Calculated properties

LDA predicts that Mg2BeCd3S6 (magnesium beryllium cadmium sulfide) (space group P3m1) has a hole effective mass (harmonic mean over directions) of 0.469 m₀.

r²SCAN gives InGaB2As4 (space group Cm) (at 2.5 GPa) a cell volume per atom of 18.5 A^3/atom.

rigid-ion Morse (force field) gives Sr3CaNi4O8 (strontium calcium nickel oxide) (space group Pm) a polycrystalline shear modulus in the Voigt-Reuss-Hill approximation of 53.38 GPa, an aggregate Young's modulus Y (VRH) of 137.7 GPa, a Poisson's ratio from the Hill-averaged bulk and shear moduli of 0.289, a polycrystalline P-wave velocity of 5.779 km/s, a polycrystalline shear wave velocity of 3.145 km/s and a Debye temperature derived from elastic moduli of 446.5 K.

PBEsol+D3(BJ) gives BiSnPS6 (space group R3) (remark: doubtful: it includes the strain energy of another functional's geometry) a formation energy of -0.33 eV per atom.

HSE gives Ca3Sc3Sn2TaO14 (space group P321) (P = 3 GPa) an a-axis length of 8.305 Å, a unit cell dimension c of 5.271 Å, a density of 4.733 g/cm3, a mean nearest-neighbour distance of 2.009 Å, a minimum distance from O to its nearest neighbors of 1.920 Å and a longest O bond length in the first coordination shell of 2.029 Å.

PBEsol+DMFT gives RhCo3Ni intermetallic (space group Imm2) a largest long-lived d-shell local moment in the paramagnetic state of 0.888 Bohr magnetons, a maximum short-time (τ = 0) d-shell moment of 1.648 Bohr magnetons and a quasiparticle mass renormalisation of 2.174.

r2SCAN+D3(BJ) predicts that 1T-SnSe2 (space group P-3m1) (under biaxial strain of +1.5% in the (10-10) plane) has a hole effective mass (harmonic mean over directions) of 1.223 m₀, a strain energy per atom of 2.450 meV atom⁻¹ and an average in-plane stress (tensile positive) of 1.013 GPa.

GGA-PBEsol gives CuAg3V4O12 (copper silver vanadium oxide) (space group Immm) ((001) plane strained biaxially by +3%, remaining dimensions unchanged) a mean nearest-neighbour distance of 2.004 Å, a minimum distance from Cu to its nearest neighbors of 2.059 Å and a longest Cu bond length in the first coordination shell of 2.059 Å.

GFN1-xTB (tight binding) gives AlB3N4 (space group Amm2) a cell volume per atom of 7.6 A^3/atom.

PET-OMAD-S (machine-learned potential) predicts that In5N3As2 (space group R3m) has a cell volume per atom of 19.9 A^3/atom.

PET-OMAD-S (machine-learned potential) gives MgYAu2 intermetallic (space group P4/mmm) a Debye temperature derived from elastic moduli of 210.1 K.

GGA-PBEsol predicts that Sn3Sb2Se3Te3 (space group C2/m) has a density of states within about 0.4 eV of the Fermi energy of 0.343 states/eV per atom.